DFT results

According to r2SCAN+rVV10, (001)-oriented polar orthorhombic Hf0.5Zr0.5O2 (space group Pca2_1) between short-circuited (110)-oriented molybdenum electrodes (8 cation planes thick, ordered alloy, bcc Mo strained to fit the film, single domain, polarization counted from cubic fluorite, with In in place of all the outermost cations and 1/2 O removed for each outermost cation at its top interface) (remark: not checked against measurements; an interface reacted) has a difference between the polarities in the two interfaces' mean electron barrier (polarized up minus down) of -0.37 eV, an energy difference between the polarities (polarized up minus down) of -1.20 J/m² and a voltage on the top electrode that makes both polarities equally stable (to first order) of 1.41 V.
At the DD-RSH-CAM level, Nb_Mg in tetragonal ordered Mg0.5Zn0.5Se [P-4m2] (alloy with ordered site occupancies) shows a zero phonon line (electron capture at charge +2) of 2.75 eV, a relaxation energy (electron capture at charge +2) of 0.43 eV, a mean phonon energy (electron capture at charge +2) of 28 meV, a lower bound on the Huang Rhys factor (electron capture at charge +2) of 15.3, a classical barrier to nonradiative capture (electron capture at charge +2) of 3.11 eV and an emission peak if radiative (electron capture at charge +2) of 2.32 eV.
At the PBEsol on HSE06 geometries level, the Fe_Ga-C_O complex in monoclinic gallium(III) oxide (charge +1, spin 2, on the Ga site with 6 O at a mean 2.00 Å and the O site with 3 Ga at a mean 1.87 Å, about Cs symmetry, nucleus: O with 3 Ga at 1.83 to 2.08 Å and 1 Fe at 2.10 Å, 2.1 Å from the atom with the most spin, mean of 2 alike) (remark: may be spin-contaminated) shows an isotropic ¹⁷O hyperfine coupling a of -10.3 MHz, an axial ¹⁷O hyperfine coupling b (A∥ = a + 2b) of -2.16 MHz, a quadrupole coupling eQVzz/h of ¹⁷O of -2.57 MHz and a net spin on the atom (in its Voronoi cell) of 0.053 electrons.
At the r2SCAN+rVV10 level, CH4 on unpassivated GaP(110) (associative (non-dissociative) adsorption at 0.80 nm⁻²) shows a net Bader charge on the adsorbate of -0.01 e and a vacuum level shift on adsorption of -0.16 eV.